Simulation summary

The 193Ir Mössbauer parameters of IrSbSc (F-43m, #216) was studied in r²SCAN, where its Ir isomer shift δ (vs. Ir metal) equals 0.34 mm/s and its Mössbauer quadrupole splitting of iridium equals 0.00 mm/s.

Zr5Sb (C2/m) was studied in r²SCAN, where its Zr 4d contribution to N(E_F) in states per eV per Zr atom equals 1.00, its Sb 5s contribution to N(E_F) in states per eV per Sb atom equals 0.023 and its Sb 5p contribution to N(E_F) in states per eV per Sb atom equals 0.17.

Within r2SCAN+rVV10, CH2N5Rb (Pnma) is found to have an average net Bader charge per Rb atom of 0.88 e, an average net Bader charge per C atom of 1.52 e, an average net Bader charge per N atom of -0.66 e and an average net Bader charge per H atom of 0.46 e.

Cs2Sr2BiSb (P4mm) was studied in r2SCAN+rVV10, where its electron DOS mass m_de equals 0.22 m₀, its effective density of states for electrons at room temperature equals 2.6e+18 cm⁻³, its E_CB2 − E_CB1 equals 0.38 eV, its hole effective mass m_h* equals 1.5 m₀, its hole DOS mass m_dh equals 1.7 m₀ and its VB effective density of states at room temperature equals 5.6e+19 cm⁻³.

Within r²SCAN, AlNi6Ti5 (Immm, #71) is found to have a formation enthalpy of -0.4 eV/atom.

Y2PdGe (Amm2) was studied in r²SCAN, where its ρ × λ (worst axis) equals 72.3 ×10⁻¹⁶ Ω m².

Bi2ClGdO4 (P4/mmm, #123) was studied in r²SCAN, where its electron DOS mass m_de equals 0.31 m₀, its effective density of states for electrons at room temperature equals 4.2e+18 cm⁻³, its ΔE to next CB (same spin) equals 2.27 eV, its hole effective mass m_h* equals 1.2 m₀, its hole DOS mass m_dh equals 2.6 m₀ and its VB effective density of states at room temperature equals 1.1e+20 cm⁻³.

C13H13ClN2OS (P-1, #2) was studied in HSE06, where its theoretical lowest direct bandgap equals 3.56 eV and its theoretical SOC-corrected band gap equals 3.49 eV.

C3Mn4Mo2Zn3 (C2/c, #15) was studied in r²SCAN, where its 4d orbital population per Mo atom (occupied states) equals 5.4, its occupied Mo 4d band center relative to the Fermi level equals -3.27 eV, its 3d orbital population per Mn atom (occupied states) equals 5.6, its occupied Mn 3d band center relative to the Fermi level equals -2.73 eV, its 3d orbital population per Zn atom (occupied states) equals 10 and its occupied Zn 3d band center relative to the Fermi level equals -7.32 eV.

Al3PdSc2 (R-3m, #166) was studied in r²SCAN, where its shortest Pd–Al distance equals 2.62 Å and its shortest Sc–Al distance equals 3.06 Å.

Within r2SCAN+U+rVV10, RbLiFe2Cl8 (C2/m) is found to have a formation enthalpy of -1.4 eV/atom.

Within r²SCAN, HPuS (P-6m2, #187) is found to have a size of the spin moment per plutonium atom with spin-orbit interaction included of 4.02 μ_B and a total m_s (with SOC) of 4.83 μB per formula unit.

tetragonal zirconium oxysulfide (P4/nmm, #129) was studied in r²SCAN, where its energy offset between the first and second valence bands equals 0.00 eV.

C30H22 (P-1, #2) was studied in r2SCAN+rVV10 shifted to the HSE06 gap, where its RI (long-wavelength limit) equals 1.88, its high-frequency dielectric constant ε_∞ equals 3.55, its index of refraction n for 589 nm light equals 1.96, its optical anisotropy Δn in the long-wavelength limit equals 0.315, its birefringence (λ = 589 nm) equals 0.385 and its Abbe value equals 14.

PPt3Sr (P4mm, #99) was studied in r²SCAN, where its volume-specific absorption cross-section σ_abs/V of a small sphere in H₂O (400–700 nm) equals 19 μm²/μm³ and its volume-specific absorption cross-section σ_abs/V of a small sphere in H₂O (700–1350 nm) equals 5.0 μm²/μm³.

BiNiPaO6 (P312) was studied in r2SCAN+U shifted to the HSE06 gap, where its ordinary refractive index at 589 nm equals 2.30 and its RI at 589 nm (along c) equals 2.26.

Within r²SCAN, GePd2 (I4/mmm, #139) is found to have a hyperbolic bandwidth of 0.00 eV and a mean interband ε″ (800–2500 nm) of 18.

MgGa3 (Pm-3m) was studied in r²SCAN, where its 4s orbital population per Ga atom (occupied states) equals 1.3, its occupied Ga 4s band center relative to the Fermi level equals -5.71 eV, its 4p orbital population per Ga atom (occupied states) equals 2.2 and its occupied Ga 4p band center relative to the Fermi level equals -3.97 eV.

Br4F2Tl2U (C2/m, #12) was studied in r2SCAN+U, where its hole effective mass along the b axis equals 4.1 m₀, its hole effective mass m_h* at 31° to the [101] axis equals 12 m₀ and its hole effective mass m_h* at 8° to the [10−1] axis equals 20 m₀.

Within r²SCAN, Am2O7Sn2 (Fd-3m, #227) is found to have an electron band mass of 5.20 m₀.

BiSb2Sn (P4/mmm, #123) was studied in r2SCAN+rVV10, where its volume-specific absorption cross-section σ_abs/V of a small sphere in H₂O (400–700 nm) equals 3.9 μm²/μm³ and its volume-specific absorption cross-section σ_abs/V of a small sphere in H₂O (700–1350 nm) equals 1.2 μm²/μm³.

Within r2SCAN+rVV10, Cl8MgNa3Tl3 (R-3m, #166) is found to have an average net Bader charge per Na atom of 0.88 e, an average net Bader charge per Tl atom of 0.73 e, an average net Bader charge per Mg atom of 1.74 e and an average net Bader charge per Cl atom of -0.82 e.

Within r2SCAN+rVV10, STeZr (Pm, #6) is found to have a ρ × λ (worst axis) of 204 ×10⁻¹⁶ Ω m².

BaO2Sr (R-3m, #166) was studied in r²SCAN, where its hull distance equals 23 meV/atom, its E_coh equals 5.22 eV/atom and its theoretical density equals 5.57 g/cc.

Within r2SCAN+U+rVV10, Cl5Cs2Fe (P21/c, #14) is found to have a magnetic moment of 0.0 Bohr magnetons per atom.

CeBeH5 (Imm2) was studied in r²SCAN, where its ε_2^inter(0.5 eV) equals 2.6, its ε_2^inter(0.75 eV) equals 4.2, its ε_2^inter(1 eV) equals 3.8, its ε_2^inter(1.25 eV) equals 3.6, its ε_2^inter(1.5 eV) equals 3.1 and its ε_2^inter(2 eV) equals 3.0.

Within r²SCAN, In2O6Zn3 (R3m, #160) is found to have an electron band mass of 0.21 m₀.

Al3PtY (I4mm, #107) was studied in r²SCAN, where its ε_1 at 633 nm equals -3.0 and its imaginary part of the dielectric constant at a wavelength of 633 nm equals 22.

BaPdIn (C2/m) was studied in r²SCAN (remark: metallic, and in good metals electrons carry most of the heat), where its K/G equals 2.00, its speed of sound (longitudinal) equals 2.83 km s⁻¹, its transverse wave speed c_T equals 1.55 km s⁻¹, its v_m equals 1.73 km s⁻¹, its Debye temperature (Θ_D) equals 167 K and its κ_ph,min equals 0.35 W/(m·K).

NbSe2Te6W3 (Pmm2, #25) was studied in r2SCAN+rVV10 (remark: metallic, and in good metals electrons carry most of the heat), where its K/G equals 1.39, its speed of sound (longitudinal) equals 3.09 km s⁻¹, its transverse wave speed c_T equals 1.87 km s⁻¹, its v_m equals 2.07 km s⁻¹, its Debye temperature (Θ_D) equals 211 K and its κ_ph,min equals 0.45 W/(m·K).

FeTa (Pm-3m, #221) was studied in r²SCAN, where its formation enthalpy equals 0.0 eV/atom.

Within r²SCAN, La5MgS8 (I-4, #82) is found to have an average volume per atom of 24 Å³ per atom.